Relaxed structures from a DFT study of the reaction SiH3CH3* → SiH2CH3* + H* on Si-terminated NbSi2(10-12) precovered with 9.1 Cl per nm²

They can include metastable forms and reference structures, such as a clean host or a free molecule. Learned potentials proposed many of the starting structures, and made any amorphous part.

A slab (Cl14Nb27Si60), relaxed in rev-vdW-DF2 with the first 45 atoms held:
101
Lattice="14.3393 0 0 -4.658 10.7008 0 0 0 25" pbc="T T F"
Si 10.837 1.617 6
Si 6.56 2.243 6.037
Si -0.275 5.184 6
Si 9.787 5.81 6.037
Si 2.952 8.751 6
Si -1.325 9.377 6.037
Si 13.782 0.504 6.487
Si 2.67 4.071 6.487
Si 5.897 7.638 6.487
Nb 8.364 0.541 6.881
Si 4.105 1.081 6.863
Nb 11.592 4.108 6.881
Si 7.332 4.648 6.863
Nb 0.479 7.674 6.881
Si 10.559 8.215 6.863
Nb 0.284 2.986 7.313
Nb 3.511 6.553 7.313
Nb 6.738 10.12 7.313
Nb 1.702 0.082 7.744
Nb 4.929 3.648 7.744
Nb 8.156 7.215 7.744
Si 9.119 3.031 7.763
Si -1.993 6.598 7.763
Si 1.234 10.165 7.763
Si 12.238 1.901 8.138
Si 1.126 5.468 8.138
Si 4.353 9.035 8.138
Si 6.803 2.023 8.588
Si 2.526 2.649 8.626
Si 10.03 5.59 8.588
Si 5.753 6.216 8.626
Si -1.082 9.157 8.588
Si 8.981 9.783 8.626
Si 9.748 0.911 9.076
Si -1.364 4.478 9.076
Si 1.863 8.045 9.076
Nb 4.331 0.947 9.47
Si 0.071 1.487 9.451
Nb 7.558 4.514 9.47
Si 3.298 5.054 9.451
Nb 10.785 8.081 9.47
Si 6.525 8.621 9.451
Nb 10.589 3.393 9.901
Nb -0.523 6.96 9.901
Nb 2.704 10.526 9.901
Nb 12.017 0.482 10.305
Nb 0.896 4.081 10.332
Si 8.33 7.011 10.32
Nb 4.124 7.588 10.284
Si -2.796 10.591 10.341
Si 5.102 3.453 10.367
Si 8.211 2.279 10.696
Si 11.4 5.886 10.67
Si 0.32 9.43 10.68
Si 2.666 2.441 11.247
Si 12.856 3.04 11.18
Si 1.755 6.714 11.183
Si 4.956 10.231 11.233
Si 5.996 5.982 11.261
Si 9.201 9.574 11.28
Si 5.706 1.325 11.697
Si 8.903 4.939 11.745
Si -2.2 8.495 11.749
Nb 0.279 1.349 11.993
Nb 3.551 4.998 11.997
Si -0.815 5.362 11.979
Nb 6.766 8.523 11.99
Si 10.44 1.807 12.096
Si 2.461 9.055 12.153
Nb 3.404 0.195 12.408
Nb 9.83 7.323 12.428
Nb 6.581 3.711 12.586
Nb 7.928 0.889 12.847
Nb 11.21 4.397 12.789
Nb 0.032 7.902 12.798
Si 4.455 8.052 12.837
Si 12.265 0.415 12.912
Si 4.171 2.75 13.089
Si 1.276 5.198 13.059
Si 7.521 6.488 13.277
Si -3.593 9.895 13.282
Si 8.984 3.154 13.376
Si -2.15 6.712 13.476
Si 1.009 10.119 13.73
Si 12.695 2.584 13.995
Cl 0.575 2.746 14.16
Cl 3.869 6.461 14.165
Si 6.311 9.559 14.257
Cl 3.414 1.555 14.735
Cl 6.672 2.171 14.726
Cl 6.622 5.238 14.775
Cl 9.153 7.153 14.874
Cl 4.515 10.628 14.933
Cl 9.918 3.985 15.103
Si 0.382 6.707 15.072
Cl -3.581 9.854 15.385
Cl 1.193 10.076 15.832
Cl 12.441 1.932 15.99
Cl -0.991 5.439 16.054
Cl 6.939 9.129 16.171
Cl 1.773 6.83 16.615
